α-quartz SiO2 [P3221], S on O's site next to Sn on Si's site, net spin 0 μB at charge +2 and 1 μB at charge +1, in a metastable form at charge +1; r2SCAN (remark: it has rearranged away from the named sites; one charge is never the lowest (negative U); such energies were too low in their lab check); vertical emission energy if radiative (electron capture at charge +2) 3.66 eV; vertical photoionization energy (hole release from charge +2) 2.94 eV
amorphous 2:3:1 indium-gallium-zinc oxide, O atom (bonded to 1 In and 2 Zn; 3.13 Å from the defect) at interstitial H (charge -1; as a hydroxyl; nearest metals Ga at 2.3 Å, In at 2.7 Å, In at 2.8 Å, In at 3.1 Å and Ga at 3.2 Å); HSE06 on r2SCAN geometries (remark: such values missed their lab check; a learned potential made the glass; it may ionize in a larger cell; metals trap two of the electrons, and in HSE06 such forms are almost never as stable as charge +1); quadrupole coupling C_Q of ¹⁷O 4.51 MHz